Simulation summary

* orthorhombic nickel monophosphide (No. 61): DFT-PBE formation energy -0.46 eV/atom
* tetragonal NaLaTiO4 (No. 107): hybrid DFT (HSE06) formation energy -3.06 eV/atom